First-principles data

Formula	Space group	Method	Volume [Å³ per atom]
Sc4RuPd2Zn	No. 12	SevenNet-l3i5 (machine-learned potential)	17.9
UNi4Pt	No. 160	MACE-MPA-0 (machine-learned potential)	14.3